Task: estimate the r2SCAN+rVV10 result for a cubic AlSb(110)/tetragonal AgGaTe₂(110) heterostructure (remark: not checked against measurements).
Answer: valence offset (film less substrate) 0.09 eV and conduction offset (film less substrate) 0.73 eV

Task: estimate the r2SCAN+rVV10 result for the hexagonal Cr₂AlC(0001)/tetragonal Ta₂Se(001) interface.
Answer: work of separation 2.03 J/m², shortest distance across 2.38 Å and contact potential 1.02 eV

Q: What does r2SCAN+rVV10 with HSE06 band edges give for a vertical MoSi₂N₄/GeS heterostructure of monolayers (remark: this method failed a lab check: barrier for holes)?
A: The hole barrier from the lower sheet into the upper is 0.515 eV.

Q: What does r2SCAN+rVV10 with HSE06 band edges give for an orthorhombic Ag₃PSe₄(010)/orthorhombic Cu₂HgSiSe₄(010) heterostructure?
A: The valence offset (film less substrate) is -0.10 eV and the conduction offset (film less substrate) is 0.19 eV.

Q: What does r2SCAN+rVV10 give for Cmcm CaAg(010) on P63/mmc MoS2(0001) (remark: this method failed a lab check: work of separation)?
A: The work of separation is 0.97 J/m².

Task: estimate the r2SCAN+rVV10 with HSE06 band edges result for cubic Li(100) deposited on tetragonal SrZnF₄(001) (remark: this method failed a lab check: a barrier's change between two metals on one substrate).
Answer: electron barrier 1.38 eV and hole barrier 6.27 eV

Q: What does r2SCAN with HSE06 band edges give for VNi₂Ga on InGaAs₂(001) (remark: this method failed its lab check)?
A: The electron barrier is -0.45 eV and the hole barrier is 0.97 eV.

Q: What does r2SCAN with HSE06 band edges give for MoSi₂ on Si(111), with interfacial Be (remark: this method failed its lab check)?
A: The electron barrier is 0.68 eV and the hole barrier is 0.44 eV.